Calculated properties

- Ag2MgGeS4 (Pmn21): DFT (r2SCAN) K0 58 GPa
- Sc3Zr4Ti (Pmm2): DFT (r2SCAN) heat of formation 0.06 eV atom⁻¹
- Ba2AlNbO6 (R-3m): DFT (r2SCAN) calculated VBM–CBM gap 3.19 eV
- YbPu(BO3)2 (R-3): r2SCAN+U net magnetization 0.38 T, spin polarisation P(EF) 100 %
- La2PdAl6Si4 (R-3m): DFT (r2SCAN) imaginary part of the interband dielectric function at 3 eV 16, imaginary part of the interband dielectric function at 5 eV 9.6
- ZrCrAl5 (P4/mmm): DFT (r2SCAN) magnetic moment 0.36 μ_B/atom
- LaMg5Ag4 (P4/mmm): DFT (r2SCAN) hyperbolic bandwidth 0.00 eV, mean interband ε″ (800–2500 nm) 44
- ordered Hg0.5Cd0.5O (C2/m): DFT (r2SCAN) second-order elastic constant C46 2.8 GPa
- YAg(IO3)4 (Cc): r2SCAN+rVV10 mean Bader effective charge QB of Ag 0.76 e, mean Bader effective charge QB of Y 2.36 e, mean Bader effective charge QB of I 2.71 e, mean Bader effective charge QB of O -1.16 e
- YbPdPb (P-62m): DFT (r2SCAN) volume per atom 22.7 Å3/atom
- C3H9ClOPdS (P21/c): r2SCAN+rVV10 conduction-band density-of-states effective mass 9.3 m0, effective density of states in the conduction band at room temperature 7.2e+20 per cm³, gap to the next-higher conduction band 0.00 eV, hole eff. mass 8.6 m0, hole density-of-states effective mass 8.1 m0, Nv at room temperature 5.8e+20 per cm³
- C22H20N2O8 (P-1): r2SCAN+rVV10 EFG Vzz (N) 2.78 ×10²¹ V/m², electric field gradient asymmetry η at the nitrogen nucleus 0.18, N NQCC (absolute value) 1.37 MHz, N NQR frequency ν_NQR (highest line) 1.09 MHz